Ti₃Si (I4/mmm), in the Ti₃Ge lattice by r²SCAN => mean distance to the nearest neighbour 2.738 Å, mean distance from the Si site to its 12 nearest neighbours 2.838 Å
YScAl₂N₄ (R3m), -2.4% biaxial strain in (101̄0), no Poisson relaxation by r²SCAN => mean distance to the nearest neighbour 2.125 Å, shortest distance from Al to its first shell of neighbours 2.060 Å, longest distance from Al to its first shell of neighbours 2.136 Å
Er₃Sb₂Te (P3̄m1), in the Y₃Sb₂Te lattice by PBEsol => mean distance to the nearest neighbour 3.040 Å, mean distance from the Er site to its 6 nearest neighbours 3.056 Å
Fr₂NaGaCl₅F (I4mm), [110]–[001] shear strain: +5.4% by r²SCAN => mean distance to the nearest neighbour 2.509 Å
PtP₂ (Pa3̄), in the PtAs₂ lattice by r²SCAN => mean distance to the nearest neighbour 2.347 Å, mean distance from the P site to its 4 nearest neighbours 2.460 Å
VB₂ (R3̄m), in the CrB₂ lattice by r²SCAN => mean distance to the nearest neighbour 1.838 Å, mean distance from the V site to its 10 nearest neighbours 2.191 Å
Sc₄TiO₈ (C2/m), +1.5% biaxial strain in (010), no Poisson relaxation by r²SCAN => mean distance to the nearest neighbour 2.011 Å, shortest distance from O to its first shell of neighbours 1.995 Å, longest distance from O to its first shell of neighbours 2.418 Å
ZnSe (P3m1), on the lattice of ZnS by r²SCAN => mean distance to the nearest neighbour 2.333 Å, mean distance from the Se site to its 4 nearest neighbours 2.334 Å
Au₅Cu (P6̄2m), in the Au₅Ag lattice by r²SCAN => mean distance to the nearest neighbour 2.857 Å, mean distance from the Cu site to its 12 nearest neighbours 2.906 Å
rhombohedral Al4C3 (R-3m), +2.4% uniaxial strain along [11-20], other dimensions held by r²SCAN => mean distance to the nearest neighbour 1.967 Å, shortest distance from Al to its first shell of neighbours 1.918 Å, longest distance from Al to its first shell of neighbours 2.203 Å
TlInZnSiTe₄ (I222), +1.5% axial strain along [100] at fixed cross-section by HSE06 => mean distance to the nearest neighbour 2.784 Å, shortest distance from Zn to its first shell of neighbours 2.705 Å, longest distance from Zn to its first shell of neighbours 2.705 Å
TiPdPb (F4̄3m), in the TiPdSn lattice by r²SCAN => mean distance to the nearest neighbour 2.674 Å, mean distance from the Pb site to its 4 nearest neighbours 2.674 Å
FeB-type TiSi (Pnma), +1% biaxial strain in (001), no Poisson relaxation by r²SCAN => mean distance to the nearest neighbour 2.489 Å, shortest distance from Si to its first shell of neighbours 2.406 Å, longest distance from Si to its first shell of neighbours 2.767 Å
KAuBr₂ (P6₃/mmc), in the KAuCl₂ lattice by HSE06 => mean distance to the nearest neighbour 2.566 Å, mean distance from the Br site to its first shell of neighbours 2.372 Å
ZnF2 (P42/mnm), on the lattice of MgF2 by PBEsol => mean distance to the nearest neighbour 1.973 Å, mean distance from the Zn site to its 6 nearest neighbours 1.994 Å
GaAl₃BAs₅ (R3m), +1.5% biaxial strain in (0001), no Poisson relaxation by HSE06 => mean distance to the nearest neighbour 2.362 Å, shortest distance from As to its first shell of neighbours 2.078 Å, longest distance from As to its first shell of neighbours 2.481 Å